First-principles data

| Compound | Space group | Theory | Result |
|---|---|---|---|
| Ag4SbSe4 | C2/m | r2SCAN+rVV10 | stiffness matrix element C44 4.4 GPa; stiffness matrix element C55 18.1 GPa; stiffness matrix element C66 25.5 GPa; stiffness matrix element C15 -14.6 GPa; stiffness matrix element C25 -10.6 GPa; stiffness matrix element C35 -10.5 GPa |
| Bi2 O24 P6 V3 | P1, no. 1 | r2SCAN+U | stiffness matrix element C44 45.0 GPa; stiffness matrix element C55 48.7 GPa; stiffness matrix element C66 37.7 GPa; stiffness matrix element C14 8.3 GPa; stiffness matrix element C15 -1.2 GPa; stiffness matrix element C16 3.6 GPa |